Calculations on a C atom (bonded to 3 H and C; one of 2 alike) of intact adsorbed Hf(MeCp)2Me(OMe) on ZrO2(-111) (monoclinic, hydroxylated, bridging OH at 4.5 nm⁻²) (coverage = 0.75/nm2) with r2SCAN on r2SCAN+rVV10 geometries yield an atoms-in-molecules (AIM) charge on C in the ground state of 0.06 e, a Bader charge on C in the core-hole state, including the charge of the hole of -1.14 e, an adsorbate's uptake of Bader electrons in response to core ionisation (overstates the charge transfer) of 0.08 and a spread of initial-state C 1s binding-energy shifts over like sites (maximum minus minimum) of 0.13 eV.

Calculations on a C atom (bonded to 3 H and N; one of 2 alike) of intact adsorbed HNMe2 on a-Si3N4 carrying 4.3 F and 4.3 NH per square nanometre (coverage = 0.86/nm2) with r2SCAN on r2SCAN+rVV10 geometries (remark: one small patch, and a learned potential made the glass; the surface is metastable, as it has a lower form) yield an atoms-in-molecules (AIM) charge on C in the ground state of 0.30 e, a Bader charge on C in the core-hole state, including the charge of the hole of -0.79 e and an adsorbate's uptake of Bader electrons in response to core ionisation (overstates the charge transfer) of 0.13.